{"compound": "TaMo8", "space_group": "I4/mmm", "system": "+1.5% shear strain between [001] and [100]", "method": "MACE-MPA-0 (machine-learned potential)", "energy difference ΔE with respect to the unstrained lattice [meV/atom]": 0.939, "τ [GPa]": 1.261}